DFT results

* a-InGaZnO (In:Ga:Zn = 2:2:1), O atom (bonded to 3 In and 1 Ga; to 2 In and 1 Ga without the defect; 3.30 Å from the defect) at interstitial H (charge -1; as H on metal; nearest metals In at 1.8 Å, In at 2.0 Å, Ga at 2.8 Å, In at 3.1 Å and Zn at 3.2 Å): r²SCAN (remark: such values missed their lab check; a learned potential made the glass; usually not the lowest form at this charge) ¹⁷O NMR quadrupolar coupling parameter C_Q -4.00 MHz, η (EFG) 0.86
* amorphous In-Ga-Zn oxide (In:Ga:Zn = 5:1:3), O atom (bonded to 4 In at 2.06 to 2.23 Å), defect-free, quenched sample 3: HSE06 on r²SCAN geometries (remark: such values missed their lab check; a learned potential made the glass) ¹⁷O NMR quadrupolar coupling parameter C_Q 1.88 MHz
* amorphous In-Ga-Zn oxide (In:Ga:Zn = 1:3:6), O atom (neighbours Ga at 1.92 Å (which has 4 O), Zn at 2.02 Å (4 O), Zn at 2.02 Å (4 O), Zn at 2.11 Å (4 O); 2.99 Å from the defect) at interstitial H (charge -1; as H on metal; nearest metals Zn at 1.6 Å, Zn at 1.7 Å, Ga at 2.3 Å, Zn at 2.9 Å and Zn at 3.0 Å): r²SCAN (remark: such values missed their lab check; a learned potential made the glass; usually not the lowest form at this charge) ¹⁷O NMR quadrupolar coupling parameter C_Q 3.06 MHz, η (EFG) 0.84
* low-density a-InGaZnO₄ (ρ = 5.24 g/cm³), O atom (bonded to 1 In and 2 Ga; 2.87 Å from the defect) at an O vacancy holding one H (charge -1; as H on metal; the missing O was bonded to 2 Ga and 1 Zn; nearest metals Zn at 1.5 Å, Ga at 1.7 Å, Ga at 2.1 Å, In at 3.3 Å and In at 3.8 Å): LAK on r²SCAN geometries (remark: such values missed their lab check; a learned potential made the glass; metals trap two of the electrons, and in HSE06 such forms are almost never as stable as charge +1) ¹⁷O NMR quadrupolar coupling parameter C_Q 3.07 MHz
* a-InGaZnO (In:Ga:Zn = 3:1:2), O atom (bonded to 1 In and 3 Zn; 3.39 Å from the defect) at an O vacancy holding one H (charge +1; as H on metal; the missing O was bonded to 1 In, 1 Ga and 2 Zn; nearest metals Zn at 2.0 Å, Zn at 2.0 Å, In at 2.5 Å, Ga at 2.9 Å and Ga at 3.2 Å): r²SCAN (remark: such values missed their lab check; a learned potential made the glass) ¹⁷O NMR quadrupolar coupling parameter C_Q 2.21 MHz, η (EFG) 0.65
* amorphous In-Ga oxide (In:Ga = 3:1), O atom (bonded to 2 In and 1 Ga at 1.84 to 2.16 Å), defect-free, quenched sample 3: r²SCAN (remark: such values missed their lab check; a learned potential made the glass) ¹⁷O NMR quadrupolar coupling parameter C_Q 5.28 MHz, η (EFG) 0.55
* amorphous In-Ga-Zn oxide (In:Ga:Zn = 2:1:3), O atom (bonded to 1 In and 3 Zn; to 3 Zn without the defect; 3.84 Å from the defect) at an O vacancy holding one H (charge -1; as H on metal; the missing O was bonded to 1 In, 1 Ga and 2 Zn; nearest metals In at 1.9 Å, Ga at 1.9 Å, Zn at 2.4 Å, Zn at 2.4 Å and Zn at 3.4 Å): r²SCAN (remark: such values missed their lab check; a learned potential made the glass; it may ionize in a larger cell; metals trap two of the electrons, and in HSE06 such forms are almost never as stable as charge +1) ¹⁷O NMR quadrupolar coupling parameter C_Q -2.73 MHz, η (EFG) 0.87
* a-InZnO (In:Zn = 1:1), O atom (bonded to 2 In and 2 Zn; 3.09 Å from the defect) at an O vacancy (charge +2; the missing O was bonded to 3 In; nearest metals In at 1.9 Å, In at 2.1 Å, In at 2.6 Å, Zn at 2.9 Å and Zn at 3.3 Å): LAK on r²SCAN geometries (remark: such values missed their lab check; a learned potential made the glass) ¹⁷O NMR quadrupolar coupling parameter C_Q 3.01 MHz
* amorphous In-Ga-Zn oxide (In:Ga:Zn = 2:1:2), O atom (bonded to 3 In and 1 Zn; 3.91 Å from the defect) at interstitial H (charge +1; as a hydroxyl; nearest metals In at 2.5 Å, Ga at 2.7 Å, In at 2.7 Å, In at 2.9 Å and Ga at 2.9 Å): r²SCAN (remark: such values missed their lab check; a learned potential made the glass) ¹⁷O NMR quadrupolar coupling parameter C_Q 3.61 MHz, η (EFG) 0.57
* a-GaZnO (Ga:Zn = 1:1), O atom (bonded to 1 Ga and 3 Zn; 2.95 Å from the defect) at interstitial H (charge -1; as H on metal; nearest metals Zn at 1.6 Å, Zn at 1.9 Å, Ga at 2.2 Å, Ga at 3.0 Å and Ga at 3.1 Å): LAK on r²SCAN geometries (remark: such values missed their lab check; a learned potential made the glass; usually not the lowest form at this charge) ¹⁷O NMR quadrupolar coupling parameter C_Q -3.51 MHz
* a-InGaZnO (In:Ga:Zn = 1:2:1), O atom (bonded to 2 In and 1 Ga at 1.80 to 2.15 Å), defect-free, quenched sample 1: r²SCAN (remark: such values missed their lab check; a learned potential made the glass) ¹⁷O NMR quadrupolar coupling parameter C_Q 5.56 MHz, η (EFG) 0.87
* amorphous In-Zn oxide (In:Zn = 1:5), O atom (bonded to 1 In and 3 Zn; 3.27 Å from the defect) at an O vacancy (charge 0; the missing O was bonded to 4 Zn; nearest metals Zn at 1.4 Å, Zn at 1.7 Å, Zn at 2.1 Å, Zn at 2.5 Å and Zn at 3.6 Å): HSE06 on r²SCAN geometries (remark: such values missed their lab check; a learned potential made the glass) ¹⁷O NMR quadrupolar coupling parameter C_Q -2.18 MHz